{"formula": "amorphous SiO2 with 4.1 OH per 100 Å² of surface", "case": "HfCl4 adsorbed, 1.45 nm² cell", "xc": "ωB97M-V//r2SCAN+rVV10", "remark": "not checked against measurements; one patch of a glass that a learned potential made; the slab has a lower form", "ΔE_ads for the molecularly adsorbed state (negative = stable) [eV]": -1.44}